Crystal	Space group	System	Functional	Remark	Axial ZFS DSS from the spin-spin interaction alone [MHz]	Magnitude of the zero-field splitting parameter E (spin-spin contribution only) [MHz]
4H-SiC	-	substitutional magnesium impurity at the silicon site adjacent to a carbon-on-silicon antisite, 4H polytype, charge 0, spin 1, on the hexagonal site of Si and the quasi-cubic site of Si, about C1 symmetry	PBEsol on HSE06 geometries	such values missed their lab check; the ground state is unsure; not corrected for spin contamination	1165	221
C	Fd-3m	Mg on C's site next to interstitial H, charge +1, spin 1, about C3v symmetry	DFT-HSE06	such values missed their lab check; not corrected for spin contamination	2075	0.00